Simulation summary

Pd3Sb in I4/mmm
functional: DFT (r2SCAN)
principal component of the electric field gradient at the antimony site: -2.45 ×10²¹ V/m²
asymmetry parameter η of the Sb EFG tensor: 0.00
size of the Sb NMR quadrupolar coupling C_Q: 32.2 MHz
highest-frequency Sb NQR line: 9.65 MHz

YSbTe in I4/mmm
functional: r2SCAN+rVV10
principal component of the electric field gradient at the tellurium site: -4.87 ×10²¹ V/m²
asymmetry parameter η of the Te EFG tensor: 0.00

Sr2Ni2In in Immm
functional: DFT (r2SCAN)
principal component of the electric field gradient at the strontium site: -5.98 ×10²¹ V/m²
asymmetry parameter η of the Sr EFG tensor: 0.85
size of the Sr NMR quadrupolar coupling C_Q: 44.1 MHz
highest-frequency Sr NQR line: 6.90 MHz
principal component of the electric field gradient at the nickel site: -0.71 ×10²¹ V/m²
asymmetry parameter η of the Ni EFG tensor: 0.53

CaRhPdSn2 in P4/nmm
functional: DFT (r2SCAN)
principal component of the electric field gradient at the calcium site: 0.22 ×10²¹ V/m²
asymmetry parameter η of the Ca EFG tensor: 0.00
size of the Ca NMR quadrupolar coupling C_Q: 0.222 MHz
highest-frequency Ca NQR line: 0.048 MHz
principal component of the electric field gradient at the rhodium site: 1.59 ×10²¹ V/m²
asymmetry parameter η of the Rh EFG tensor: 0.00

Na4YbSi2Te6 in C2
functional: r2SCAN+rVV10
principal component of the electric field gradient at the silicon site: -2.96 ×10²¹ V/m²
asymmetry parameter η of the Si EFG tensor: 0.07

BaSi(PO4)2 in R-3m
functional: DFT (r2SCAN)
principal component of the electric field gradient at the phosphorus site: -2.99 ×10²¹ V/m²
asymmetry parameter η of the P EFG tensor: 0.00

C7H5ON in P-1
functional: r2SCAN+rVV10
principal component of the electric field gradient at the oxygen site: 14.8 ×10²¹ V/m²
asymmetry parameter η of the O EFG tensor: 0.62
size of the O NMR quadrupolar coupling C_Q: 9.19 MHz
highest-frequency O NQR line: 2.59 MHz
principal component of the electric field gradient at the nitrogen site: -6.89 ×10²¹ V/m²
asymmetry parameter η of the N EFG tensor: 0.21

BeGa2S4 in I-4
functional: DFT (r2SCAN)
principal component of the electric field gradient at the beryllium site: 0.023 ×10²¹ V/m²
asymmetry parameter η of the Be EFG tensor: 0.00
size of the Be NMR quadrupolar coupling C_Q: 0.029 MHz
highest-frequency Be NQR line: 0.015 MHz
principal component of the electric field gradient at the sulfur site: -11.1 ×10²¹ V/m²
asymmetry parameter η of the S EFG tensor: 0.43

wurtzite-stannite Cu2ZnSnS4
functional: DFT (r2SCAN)
principal component of the electric field gradient at the copper site: -1.42 ×10²¹ V/m²
asymmetry parameter η of the Cu EFG tensor: 0.55
size of the Cu NMR quadrupolar coupling C_Q: 7.58 MHz
highest-frequency Cu NQR line: 3.97 MHz
principal component of the electric field gradient at the zinc site: 0.34 ×10²¹ V/m²
asymmetry parameter η of the Zn EFG tensor: 0.17

CrV3Se6 in P-1
functional: DFT (r2SCAN)
principal component of the electric field gradient at the chromium site: -1.31 ×10²¹ V/m²
asymmetry parameter η of the Cr EFG tensor: 0.60
size of the Cr NMR quadrupolar coupling C_Q: 4.76 MHz
highest-frequency Cr NQR line: 2.52 MHz

KMgCoCl5 in C2/c
functional: r2SCAN+U+rVV10
principal component of the electric field gradient at the potassium site: 1.99 ×10²¹ V/m²
asymmetry parameter η of the K EFG tensor: 0.19
size of the K NMR quadrupolar coupling C_Q: 2.90 MHz
highest-frequency K NQR line: 1.46 MHz
principal component of the electric field gradient at the magnesium site: -1.44 ×10²¹ V/m²
asymmetry parameter η of the Mg EFG tensor: 0.49

K2NiAs2 in Cmcm
functional: r2SCAN+rVV10
principal component of the electric field gradient at the nickel site: -6.47 ×10²¹ V/m²
asymmetry parameter η of the Ni EFG tensor: 0.02
size of the Ni NMR quadrupolar coupling C_Q: 25.4 MHz
highest-frequency Ni NQR line: 12.7 MHz
principal component of the electric field gradient at the arsenic site: 18.6 ×10²¹ V/m²
asymmetry parameter η of the As EFG tensor: 0.05